Simulation summary

* HMnOI (Pmc2₁), -3% biaxial strain in the (010) plane, other dimensions held: CHGNet 0.3.0 (machine-learned potential) strain energy E_s 5.938 meV atom⁻¹, avg. in-plane stress (+ = tension) -1.803 GPa
* Zr4TiMg5 (P4/mmm), +1% biaxial strain in the (001) plane: TASK calculated bandgap energy 0.00 eV
* CuAg₂Co₂ (R3m): MACE-MPA-0 (machine-learned potential) (remark: without LO-TO splitting) maximum zone-center phonon frequency (no LO-TO splitting) 209 1/cm
* SnHgAg₂Se₃Te (Cm): MACE-MPA-0+D3(BJ) (machine-learned potential) wavenumber of the lowest-lying optical phonon at the Brillouin zone centre (negative if imaginary) 13.47 1/cm
* Mo₂Ba₆N₆O (R3̄): MS-PBEl calculated minimum vertical band gap 1.201 eV
* CGeSi3 (C2/m), at 16 GPa: MACE-MPA-0 (machine-learned potential) average volume per atom 14.2 Å³/atom
* GaScSi₂ (P3̄m1): DFT (PBEsol) near-Fermi-level density of states (DOS, window half-width ≈ 0.2 eV) 0.309 states/eV per atom
* Mg₂SnF₆ (P6̄2m): DFT (PBEsol) calculated minimum vertical band gap 4.084 eV